First-principles data

Task: estimate the r2SCAN+rVV10 result for TiO2 (anatase, 8 f.u.) with Ti partially replaced by 1 Er and 1 Ta (most stable configuration found, fully relaxed cell, P1 symmetry) (remark: not checked against measurements).
Answer: mean bond distance around Ti 1.940 angstrom, shortest Ti bond length 1.802 angstrom, effective number of nearest neighbors around Ti 5.7, maximum displacement of titanium atoms from their ideal sites 0.27 angstrom, mean bond distance around Er 2.186 angstrom and shortest Er bond length 2.116 angstrom

Q: What does r2SCAN+rVV10 give for the rutile phase of TiO2 (film orientation: (111), biaxial strain: -1%, SG: C2/m) (remark: not checked against measurements)?
A: The mean bond distance around Ti is 1.947 angstrom, the shortest Ti bond length is 1.937 angstrom, the effective number of nearest neighbors around Ti is 6, the maximum displacement of titanium atoms from their ideal sites is 0.00 angstrom and the maximum displacement of oxygen atoms from their ideal sites is 0.01 angstrom.

Q: What does r2SCAN+rVV10 give for anatase TiO2 with 1 S for O in 8 formula units (stress-free, space group P1) (remark: not checked against measurements; functionals give different space groups)?
A: The mean bond distance around Ti is 1.955 angstrom, the shortest Ti bond length is 1.833 angstrom, the effective number of nearest neighbors around Ti is 5.6, the maximum displacement of titanium atoms from their ideal sites is 0.19 angstrom, the maximum displacement of oxygen atoms from their ideal sites is 0.37 angstrom and the maximum displacement of sulfur atoms from their ideal sites is 0.81 angstrom.

Task: estimate the r2SCAN+rVV10 result for the rutile phase of TiO2 (film orientation: (101), strain: 50% of the misfit to WO2, space group: P1) (remark: not checked against measurements; its symmetry isn't settled).
Answer: mean bond distance around Ti 1.958 angstrom, shortest Ti bond length 1.879 angstrom, effective number of nearest neighbors around Ti 5.7, maximum displacement of titanium atoms from their ideal sites 0.12 angstrom and maximum displacement of oxygen atoms from their ideal sites 0.04 angstrom